Calculated properties

cubic SrTiO3, point defect Ag_{Ti}, best-case growth conditions for incorporation, μ_Ag = 0 eV and μ_Ti = -8.87 eV with the elemental standard states as zero by r²SCAN with HSE06 band edges (remark: not checked against measurements) → ΔE_f(q = +1) with the Fermi energy at the VBM 1.83 eV, ΔE_f(q = 0) with the Fermi energy at the VBM 2.99 eV, ΔE_f(q = -1) with the Fermi energy at the VBM 4.22 eV, ΔE_f(q = -2) with the Fermi energy at the VBM 6.08 eV, ΔE_f(q = -3) with the Fermi energy at the VBM 8.48 eV, midgap formation energy 2.55 eV
V2N (P-31m), F trapped at a vacancy of V by RPBE on rescaled r²SCAN geometries (remark: not checked against measurements) → log10 of the vacancy concentration per host atom required to trap 50% of the F at 100 °C -28.0, log10 of the vacancy concentration per host atom required to trap 50% of the F at 400 °C -15.9, log10 of the vacancy concentration per host atom required to trap 50% of the F at 800 °C -10.2
thermal ALD of TiSi2 by sequential TiBr4 and then Si2H6 exposures on Si/Ti-terminated C54-type TiSi2(131) (axes ordered a < b < c), doses: 10 Pa for 2 s then 100 Pa for 10 s, with 5 s purges by a mean-field microkinetic model on optB88-vdW//rev-vdW-DF2 (worse than guessing on published processes) (remark: this model missed its lab check; some by-products' volatility is assumed; saturation is unsure, as dense layers rebuild the surface; no growth of TiSi2; that may be false, as this functional puts deposition too far uphill) → net Si deposition per ALD cycle at 100 °C 0.00 atoms/nm², net Ti deposition per ALD cycle at 100 °C 0.00 atoms/nm², net Si deposition per ALD cycle at 200 °C 0.00 atoms/nm², net Ti deposition per ALD cycle at 200 °C 0.00 atoms/nm², net Si deposition per ALD cycle at 300 °C 0.00 atoms/nm², net Ti deposition per ALD cycle at 300 °C 0.00 atoms/nm²
Zr(C2H5)Br3(ads) → ZrBr3(ads) + C2H5(ads) on Al-terminated ZrAl3-type ZrAl3(110) by harmonic transition-state theory on rev-vdW-DF2 (remark: this method missed its lab check on barriers) → log10(k_f/s⁻¹) at 200 °C 8.1, log10(k_f/s⁻¹) at 300 °C 9.1, log10(k_f/s⁻¹) at 400 °C 9.8, log10(k_rev/s⁻¹) at 300 °C, per site at unit coverages 11.0
c-BN, (O_{N}–Si_{B}) defect complex, charge 0, Cs symmetry, atom: the defect's O, with 2 B and 1 Si as neighbours by RPBE at r²SCAN's lattice → highest local vibrational mode (LVM) frequency with only this atom allowed to move 853 1/cm
fivefold-coordinated site on the α-AlF3 (01-12) surface, ligand transfer F* + NbCl5 → Cl* + NbFCl4, which hands Cl to a top Al atom (originally bonded to 5 F), 1.92 nm² slab cell by rev-vdW-DF2//r²SCAN+rVV10 (remark: not checked against measurements) → relative energy of the most stable bound configuration found, referenced to the separated reactants -1.70 eV
oxygen interstitial (O_i) in amorphous In2O3, site hosting a peroxo group at defect charge 0, one O bound to two In (2.15, 2.40 Å) and the other to three In (2.20, 2.23, 2.26 Å) by DD-PBE0 (remark: a learned potential made the glass; not checked against measurements, and a related check on crystals missed; one site in one model) → (0/-2) CTL below the CBM 0.79 eV
reaction of the F⁻ anion with Zr(OH)3–OZr(OH)3 (model compound for ZrO2) that cleaves the Zr–O linkage in water, plus 2 explicit H2O, etchant conc. 1 M, route beginning with attachment of the incoming group to the metal by ωB97M-V/SMD//B3LYP-D4 (remark: this method missed its lab check; includes the metal's uptake of water; the metal may hold too few waters; forms with a further bridge, which can be much lower, were left out) → ΔE_el(separated reactants → product complex) -121.4 kJ/mol